Calculated properties

With DFT (PBEsol), we obtain for Mg at the Σ3 (111)[1-10] symmetric tilt grain boundary in bcc Mo (one solute atom per 0.69 nm²) (remark: the same calculation in r2SCAN missed its lab check) a min E_seg vs. substitutional solute in bulk Mo (E_seg < 0: segregation favored) of -0.50 eV.